Computed values

NaAsNCl in R3m; r²SCAN; reciprocal of the direction-averaged inverse hole effective mass 0.703 m_e
Zn3S2Se in P3m1, at 1.5 GPa; GGA-PBE; reciprocal of the direction-averaged inverse hole effective mass 0.334 m_e
LaTiAl2O6 in I-42m, under 1.5 GPa; SCAN; reciprocal of the direction-averaged inverse hole effective mass 1.922 m_e; largest single-site spin moment (m_max) 0.893 μB
InKH2O2 in C2; GGA-PBEsol (remark: doubtful: the gap is so narrow that the bands may be inverted); reciprocal of the direction-averaged inverse hole effective mass 0.046 m_e
Mg2CdZnS4 in P3m1, keeping the Mg2CdZnSe4 lattice; r²SCAN; reciprocal of the direction-averaged inverse hole effective mass 0.619 m_e
AlB5N6 in P-62m, under 0.5 GPa; PBE+D3(BJ); reciprocal of the direction-averaged inverse hole effective mass 0.906 m_e
CdZn2SeTe2 in Cm, +2.4% biaxial strain in the (010) plane; vdW-DF2 (remark: doubtful: the gap is so narrow that the bands may be inverted); reciprocal of the direction-averaged inverse hole effective mass 0.096 m_e
ordered Mg0.25Zn0.75O in Amm2, -3.6% equibiaxial strain in (010), other strain components zero; PBE+D3(BJ); reciprocal of the direction-averaged inverse hole effective mass 0.706 m_e; strain energy 32.66 meV/atom; average of the two in-plane principal stresses (tension taken as positive) -12.57 GPa
ScBa2BiO6 in Fm-3m, P4/mmm order with 100% unlike pairs; AM05 (remark: doubtful); reciprocal of the direction-averaged inverse hole effective mass 1.154 m_e
NaLiClBr in R3m, uniaxial strain ε = -2.25% along [0001]; GGA-PBE (remark: doubtful); reciprocal of the direction-averaged inverse hole effective mass 1.070 m_e
Ca4ZnO5 in I4/mmm; LDA (remark: doubtful); reciprocal of the direction-averaged inverse hole effective mass 0.970 m_e
calcium cyanamide (CaCN2) in R-3m, +0.5% (0001) biaxial strain; GGA-PBEsol; reciprocal of the direction-averaged inverse hole effective mass 0.825 m_e; strain energy 0.290 meV/atom; average of the two in-plane principal stresses (tension taken as positive) 0.570 GPa
Cd4Si3GeN8 in P1; LAK; reciprocal of the direction-averaged inverse hole effective mass 1.104 m_e
barium monoferrite (BaFe2S4) in I4/m, +2.4% (001) biaxial strain; AM05; reciprocal of the direction-averaged inverse hole effective mass 2.105 m_e; largest single-site spin moment (m_max) 2.710 μB
ZrP2S6 in Fdd2; GGA-PBEsol; reciprocal of the direction-averaged inverse hole effective mass 1.446 m_e
Ti2N2O in Cmc21; GGA-PBEsol (remark: doubtful); reciprocal of the direction-averaged inverse hole effective mass 1.752 m_e
γ-gallium selenide; LDA; reciprocal of the direction-averaged inverse hole effective mass 0.182 m_e [experiment: GaSe (phase not stated): hole mass 0.5 m_e (density-of-states, approximate value, p-type, Hall constant)]
AlGaB2N4 in Amm2, uniaxial strain ε = -1% along [001]; LDA; reciprocal of the direction-averaged inverse hole effective mass 0.627 m_e
Ge2Si3 in R3m, +2% biaxial strain in the (0001) plane; GGA-PBEsol (remark: doubtful: the gap is so narrow that the bands may be inverted); reciprocal of the direction-averaged inverse hole effective mass 0.157 m_e
Na4GeCS6 in Cm; PBE+D3(BJ); reciprocal of the direction-averaged inverse hole effective mass 3.034 m_e
Ga2AlAs3 in Cm, -0.5% uniaxial strain along [100]; PW91; reciprocal of the direction-averaged inverse hole effective mass 0.101 m_e
ordered GeS0.125Se0.875 in Cm, uniaxial strain ε = -2.25% along [010]; rev-vdW-DF2 (remark: doubtful); reciprocal of the direction-averaged inverse hole effective mass 0.415 m_e
Zr2N2O in I4/mmm; GGA-PBE (remark: doubtful); reciprocal of the direction-averaged inverse hole effective mass 0.756 m_e
aluminum niobate (AlNbO4) in P-4m2; revPBE (remark: doubtful); reciprocal of the direction-averaged inverse hole effective mass 1.084 m_e